We ran PBEsol+SOC on KLi2Bi [Pmmn] and found that its volume is 28.5 Å³ per atom.
When Cs$_2$ThSnS$_4$ [P2/m, monoclinic] is calculated with HISS+SOC, the volume is 31.3 Å³ per atom.
When BaAgAuS$_2$ [Cmme, orthorhombic] is calculated with r2SCAN+SOC, the volume is 23.3 Å³ per atom.
When WPt$_5$ [P$\bar{6}$2m, hexagonal] is calculated with SevenNet-0 (machine-learned potential), the volume is 15.7 Å³ per atom.